PBEsol run on rhombohedral GeSe (R3m) finished: shear modulus (Hill average) = 35.11 GPa, Young's modulus (Hill average) = 85.42 GPa, elastic constant C11 = 119.9 GPa, elastic constant C12 = 25.31 GPa, elastic constant C13 = 31.25 GPa
optB88-vdW run on delta2-MoN finished: calculated band gap = 0.0 eV [lab value: MoN (hexagonal, ordered, P63mc): band gap 0 eV (a metal, no gap)]
PBE run on Ho3Co2Si7 (Amm2) finished: lattice constant a = 4.048 Å, lattice constant b = 3.983 Å, lattice constant c = 24.46 Å
r2SCAN run on PtSi (No. 221) finished: bulk modulus = 203 GPa
PBE run on InAlN2 (P3m1), +1% biaxial strain in the (0001) plane finished: hole mass (harmonic mean over directions) = 0.389 m_e, energy relative to the unstrained cell = 2.460 meV/atom, mean in-plane stress, positive in tension = 2.918 GPa
optB88-vdW run on ordered In₀.₅Ga₀.₅AlO₃ (No. 146), +3% uniaxial strain along [11-20] finished: calculated smallest direct gap = 2.751 eV
PBEsol run on MoReS₃Se, atomically thin sheet, +0.5% biaxial strain in its plane (remark: doubtful) finished: work function = 4.2 eV
PET-OMat-S (machine-learned potential) run on Cr₂Fe₂Ni (No. 42) finished: lowest optical phonon at the zone centre (negative if imaginary) = 21.49 cm⁻¹
Tersoff (force field) run on Ge₅Si₉ (No. 160), -1.5% biaxial strain in the (0001) plane finished: volume = 20 Å³/atom
LDA run on TaNbN2 (P-3m1) finished: density of states within about 0.2 eV of the Fermi level = 0.495 states/eV per atom
PBE+D3(BJ) run on AlCl₃ (No. 12), +0.75% biaxial strain in the (001) plane finished: energy relative to the unstrained cell = 0.724 meV/atom, mean in-plane stress, positive in tension = 0.686 GPa
PBE+D3(BJ) run on NiPS3 (C2/m) (remark: doubtful: the k-points may have missed a band edge, or a crossing of bands) finished: electron effective mass = 1.20 m_e